{"formula": "Cu25As2Se10", "sg": "P1", "xc": "DFT (PBEsol)", "E_f [eV per atom]": 0.0}
{"formula": "Rb4AsBr3", "sg": "P21", "xc": "r²SCAN+rVV10", "E_f [eV per atom]": -1.6}
{"formula": "K2Ta2MoTeO12", "sg": "C2", "xc": "hybrid DFT (HSE06)", "E_f [eV per atom]": -2.2}
{"formula": "Sm9Fe8Ge12O48", "sg": "C2", "xc": "DFT (r2SCAN)", "E_f [eV per atom]": -2.4}